DFT results

At the HSE06@PBE level, Zn2SnGeO6 (space group R3) shows a calculated widest gap near the Fermi level of 2.906 eV and a calculated gap between filled and empty levels of 2.906 eV.
According to PBEsol+D3, substitutional antimony on the sulfur site (SbS) in Ga2CS (space group R3m) (1 in 7) (remark: doubtful: it includes the strain energy of another functional's geometry) has a substitution energy of 3.17 eV.
At the PBE level, Cs2Pb2Cl5F (space group Amm2) shows a density of 4.243 g/cm³, a mean distance to the nearest neighbour of 2.893 Å, a lattice constant a of 5.784 Å, a lattice constant b of 10.41 Å, a lattice constant c of 11.40 Å and a mean distance from F to its 2 nearest neighbours of 2.390 Å.
At the PBE level, the (110) surface of B2 CoTi (space group Pm-3m) (6.3 Å film) shows a surface energy of 1.87 J/m².
At the PBE level, PtSiS (space group P213) shows a volume of 16.6 Å³ per atom.
According to PBEsol, the (11-20) surface of Hg2STe (space group R3m) (4.4 Å film) has an electron affinity of 4.01 eV.
At the r2SCAN+rVV10 level, zirconium trichloride (ZrCl3) (space group P63/mcm) (remark: doubtful) shows a density of states within about 0.4 eV of the Fermi level of 0.218 states/eV per atom.
According to LDA, As substituting for S in 1T-LiTiS2 (space group P-3m1) (25% As) has a density of states within about 0.4 eV of the Fermi level of 0.449 states/eV per atom.
At the PBE level, a neutral N vacancy in ScInN2 (space group R-3m) (under +2% of biaxial strain in the (0001) plane ({111} on the underlying cubic axes), 28-atom cell, from the pure elements) shows a formation energy of 2.46 eV.
At the PBEsol level, GaAl3N2As2 (space group R3m) shows a lattice constant a of 3.480 Å and a lattice constant c of 36.26 Å.
At the PET-MAD-S 1.6 (machine-learned potential) level, Cu substituting for Ag in Ta2AgAl5 (space group P4/mmm) (1 in 4) shows a substitution energy of -0.86 eV.
According to MACE-MPA-0 (machine-learned potential), the neutral magnesium vacancy (VMg) in Li2MgPb (space group Fm-3m) (32-atom cell, from the pure elements) has a formation energy of 0.22 eV.
At the LDA level, substitutional phosphorus on the sulfur site (PS) in In2Ga2SSe3 (space group P3m1) (1 in 4) (remark: doubtful: it includes the strain energy of another functional's geometry) shows a substitution energy of 1.40 eV.
According to LDA, the (100) surface plane of Si3C2Ge (space group Imm2) (9.4 Å film) has a calculated band gap of 0.52 eV.
According to PBEsol, substitutional gold on the nickel site (AuNi) in nickel cobalt sulfide (NiCo2S4) (space group I41/amd) (1 in 4) has a lattice constant a of 6.573 Å, a lattice constant c of 9.284 Å, a mean distance from the doped site to its 4 nearest neighbours of 2.333 Å and a change in volume per atom of 3.145 %.
According to PBEsol, the (010) surface plane of PtNi2Al3 (space group Cmmm) (12.3 Å film) has a mean distance to the nearest neighbour of 2.493 Å, a distance between the film's outermost nuclei of 10.60 Å and a shortest distance between two atoms of 2.427 Å.
At the LDA level, substitutional zirconium on the niobium site (ZrNb) in NbWS3Se (space group P3m1) (1 in 4) (remark: doubtful: it includes the strain energy of another functional's geometry) shows a substitution energy of -0.24 eV.
At the PBE level, the (100) surface plane of RuCoSi2 (space group P21) (9.2 Å film) shows a density of states within about 0.2 eV of the Fermi level of 0.504 states/eV per atom and a largest spin moment on one atom of 0.000 μB.
At the PBE level, the (11-20) surface plane of θ-tantalum nitride (space group P-6m2) (5.9 Å film) (remark: doubtful: it includes the strain energy of another functional's geometry) shows a surface energy of 3.22 J/m².
At the PBE level, ZrTi2H3 (space group Pm) shows a density of states within about 0.4 eV of the Fermi level of 0.650 states/eV per atom.
At the PBE level, Sn2Si3CGe4 (space group Cm) shows a volume of 21.8 Å³ per atom.
According to RPBE, the (10-10) surface plane of Mg3Cd3S3Te2Se (space group P31m) (19.5 Å film) has an ionization potential of 5.70 eV.
According to HSE06+D3(BJ), substitutional nitrogen on the oxygen site (NO) in pyrite-type HAlO2 (1 in 16) has a calculated widest gap near the Fermi level of 3.722 eV, a calculated gap between filled and empty levels of 3.172 eV, a net spin moment of the cell of 1 μB and a largest spin moment on one atom of 0.382 μB.
At the PBE+D3 level, the (11-20) surface plane of hexagonal lithium phosphide (8.5 Å film) shows an electron affinity of 3.09 eV.
At the PBEsol level, the (010) surface plane of FeB-type titanium monosilicide (5.4 Å film) shows a mean distance to the nearest neighbour of 2.432 Å, a distance between the film's outermost nuclei of 3.861 Å and a shortest distance between two atoms of 2.362 Å.
According to MACE-MPA-0 (machine-learned potential), the (001) surface plane of FeCrSi2 (space group P21) (13.5 Å film) has a surface energy of 2.57 J/m².
According to HSE06@PBE, the (0001) surface plane of ilmenite-type magnesium metastannate (space group R-3) (4.7 Å film) has an ionization potential of 6.90 eV.
According to r2SCAN, the (110) surface plane of B2 ScRu (space group Pm-3m) (4.5 Å film) has a work function of 4.06 eV.
At the PBE level, the (001) surface plane of alpha-cristobalite silica (space group P41212) (8.6 Å film) shows an ionization potential of 7.90 eV. Experiment gives SiO2 (amorphous) an ionisation energy of 9.4 eV.
At the r2SCAN level, CaFeP2O7 (space group P-1) shows a largest spin moment on one atom of 3.467 μB.
According to PBE, the (11-20) surface plane of MgZnSSe (space group P3m1) (8.1 Å film) has a calculated smallest direct gap of 2.572 eV.
At the PBE+D3(BJ) level, a two-dimensional (2D) nanosheet of hafnium diselenide (HfSe2) (space group P63/mmc) (3 layers) shows an electron affinity of 5.61 eV.